According to r2SCAN, Sc5Ti5Sn6 (Amm2) has an average volume of scandium atoms by Bader partitioning of 14.0 Å^3, an average volume of titanium atoms by Bader partitioning of 14.1 Å^3 and an average volume of tin atoms by Bader partitioning of 32.8 Å^3.
At the r2SCAN level, Hf₆Zr₃O (Cmc2₁, no. 36) shows an average volume of hafnium atoms by Bader partitioning of 23.1 Å^3, an average volume of zirconium atoms by Bader partitioning of 19.4 Å^3 and an average volume of oxygen atoms by Bader partitioning of 10.1 Å^3.
According to r2SCAN+rVV10, PuSe₂Br₂ (P1̄, no. 2) has an average volume of plutonium atoms by Bader partitioning of 19.2 Å^3, an average volume of selenium atoms by Bader partitioning of 31.2 Å^3 and an average volume of bromine atoms by Bader partitioning of 35.8 Å^3.
At the r2SCAN+rVV10 level, BaSrSb2 (P-62m) shows an average volume of barium atoms by Bader partitioning of 31.2 Å^3, an average volume of strontium atoms by Bader partitioning of 22.9 Å^3 and an average volume of antimony atoms by Bader partitioning of 53.0 Å^3.
At the r2SCAN+rVV10 level, MnH₂Te₂ (C2/m, no. 12) shows an average volume of manganese atoms by Bader partitioning of 12.0 Å^3, an average volume of hydrogen atoms by Bader partitioning of 10.1 Å^3 and an average volume of tellurium atoms by Bader partitioning of 38.3 Å^3.
At the r2SCAN level, Ti₅Ir₄Pd (P4/mmm, no. 123) shows an average volume of titanium atoms by Bader partitioning of 9.3 Å^3, an average volume of iridium atoms by Bader partitioning of 20.8 Å^3 and an average volume of palladium atoms by Bader partitioning of 20.5 Å^3.
At the r2SCAN level, HfRh₂Ir (P4/mmm, no. 123) shows an average volume of hafnium atoms by Bader partitioning of 11.3 Å^3, an average volume of rhodium atoms by Bader partitioning of 15.6 Å^3 and an average volume of iridium atoms by Bader partitioning of 18.0 Å^3.
According to r2SCAN, Y₃Pd₁₂Cu (P4/mmm, no. 123) has an average volume of yttrium atoms by Bader partitioning of 13.1 Å^3, an average volume of palladium atoms by Bader partitioning of 17.7 Å^3 and an average volume of copper atoms by Bader partitioning of 11.7 Å^3.
According to r2SCAN, TiPt₂Cu (Pmmn, no. 59) has an average volume of titanium atoms by Bader partitioning of 8.9 Å^3, an average volume of platinum atoms by Bader partitioning of 18.6 Å^3 and an average volume of copper atoms by Bader partitioning of 11.1 Å^3.
According to r2SCAN+rVV10, Tl₉CmTe₆ (I4/m, no. 87) has an average volume of thallium atoms by Bader partitioning of 29.3 Å^3, a mean atomic basin volume of curium from Bader analysis of 22.2 Å^3 and an average volume of tellurium atoms by Bader partitioning of 39.2 Å^3.
At the r2SCAN level, La₃Al₉Ge₂ (Immm, no. 71) shows an average volume of lanthanum atoms by Bader partitioning of 23.1 Å^3, an average volume of aluminum atoms by Bader partitioning of 19.3 Å^3 and an average volume of germanium atoms by Bader partitioning of 26.3 Å^3.
According to r2SCAN+rVV10, C₁₂H₁₄N₂O₅ (P1̄, no. 2) has an average volume of carbon atoms by Bader partitioning of 8.6 Å^3, an average volume of hydrogen atoms by Bader partitioning of 5.6 Å^3, an average volume of oxygen atoms by Bader partitioning of 16.9 Å^3 and an average volume of nitrogen atoms by Bader partitioning of 10.6 Å^3.
According to r2SCAN, MgTi₅Ga₃ (P6₃/mcm, no. 193) has an average volume of magnesium atoms by Bader partitioning of 6.2 Å^3, an average volume of titanium atoms by Bader partitioning of 13.0 Å^3 and an average volume of gallium atoms by Bader partitioning of 25.0 Å^3.
According to r2SCAN, Ti2Pd5Pt5 (C2/m) has an average volume of titanium atoms by Bader partitioning of 9.0 Å^3, an average volume of palladium atoms by Bader partitioning of 14.9 Å^3 and an average volume of platinum atoms by Bader partitioning of 17.4 Å^3.
At the r2SCAN level, LaVN₃ (P1, no. 1) shows an average volume of lanthanum atoms by Bader partitioning of 19.9 Å^3, an average volume of vanadium atoms by Bader partitioning of 8.4 Å^3 and an average volume of nitrogen atoms by Bader partitioning of 14.6 Å^3.
At the r2SCAN level, Sc₂S (P6₃/mmc, no. 194) shows an average volume of scandium atoms by Bader partitioning of 19.0 Å^3 and an average volume of sulfur atoms by Bader partitioning of 24.2 Å^3.
According to r2SCAN+rVV10, C₁₂H₃₀O₂₄Sm₂ (P1̄, no. 2) has an average volume of samarium atoms by Bader partitioning of 14.5 Å^3, an average volume of hydrogen atoms by Bader partitioning of 2.7 Å^3, an average volume of carbon atoms by Bader partitioning of 8.5 Å^3 and an average volume of oxygen atoms by Bader partitioning of 16.4 Å^3.
At the r2SCAN+rVV10 level, Y3SnSe2 (C2/c) shows an average volume of yttrium atoms by Bader partitioning of 16.5 Å^3, an average volume of tin atoms by Bader partitioning of 40.0 Å^3 and an average volume of selenium atoms by Bader partitioning of 32.8 Å^3.
At the r2SCAN+rVV10 level, FeTa₂S₄ (P3̄m1, no. 164) shows an average volume of iron atoms by Bader partitioning of 10.3 Å^3, an average volume of tantalum atoms by Bader partitioning of 13.1 Å^3 and an average volume of sulfur atoms by Bader partitioning of 20.2 Å^3.
According to r2SCAN+rVV10, CdC₅ONH₅Cl₂ (C2/c, no. 15) has an average volume of nitrogen atoms by Bader partitioning of 13.6 Å^3, an average volume of hydrogen atoms by Bader partitioning of 5.5 Å^3, an average volume of cadmium atoms by Bader partitioning of 15.6 Å^3, an average volume of carbon atoms by Bader partitioning of 10.0 Å^3, an average volume of oxygen atoms by Bader partitioning of 14.7 Å^3 and an average volume of chlorine atoms by Bader partitioning of 31.2 Å^3.
According to r2SCAN, TiRuSb (Pnma, no. 62) has an average volume of titanium atoms by Bader partitioning of 11.3 Å^3, an average volume of ruthenium atoms by Bader partitioning of 18.9 Å^3 and an average volume of antimony atoms by Bader partitioning of 23.0 Å^3.
At the r2SCAN level, KEuO₂ (P6₃/mmc, no. 194) shows an average volume of potassium atoms by Bader partitioning of 19.3 Å^3, an average volume of europium atoms by Bader partitioning of 15.7 Å^3 and an average volume of oxygen atoms by Bader partitioning of 16.2 Å^3.
According to r2SCAN+rVV10, C14H20AuNS (P-1) has an average volume of nitrogen atoms by Bader partitioning of 17.0 Å^3, an average volume of hydrogen atoms by Bader partitioning of 6.6 Å^3, an average volume of gold atoms by Bader partitioning of 29.5 Å^3, an average volume of carbon atoms by Bader partitioning of 9.6 Å^3 and an average volume of sulfur atoms by Bader partitioning of 26.0 Å^3.
At the r2SCAN level, CaRu₃B₂ (P6/mmm, no. 191) shows an average volume of calcium atoms by Bader partitioning of 12.3 Å^3, an average volume of ruthenium atoms by Bader partitioning of 16.8 Å^3 and an average volume of boron atoms by Bader partitioning of 8.1 Å^3.